DFT results

compound & space group & case & method & remark & result \\
\hline
Cu2MgO3 & Pmmn & (110) surface & the study of a molecule's splitting in DFT (r2SCAN, on a path from the gas that only a learned potential relaxed) & on (110) & barrier to splitting gaseous H2O in r2SCAN 0.00 eV \\
Zr2Ni3Si & P63/mmc & (10-12) surface & r²SCAN & on (10−12), with the saddle 0.89 eV below the gas & barrier to splitting gaseous H2O in r2SCAN 0.00 eV \\
Sr$_3$GaGe$_3$(0 0 1) & Imm2 & - & r²SCAN & on the first side of (001), with the saddle 0.65 eV below the gas & barrier to splitting gaseous H2O in r2SCAN 0.00 eV \\
CuAu-ordered In$_{0.5}$Ga$_{0.5}$Sb(1 0 0) & - & - & r²SCAN & on the GaSb side of (100), O next to Ga, H to Sb & barrier to splitting gaseous H2O in r2SCAN 0.38 eV; barrier to splitting adsorbed H2O in r2SCAN 1.03 eV; transition-state energy for splitting H2O in r2SCAN 0.376 eV; energy of H2O's fragments side by side in r2SCAN -0.23 eV \\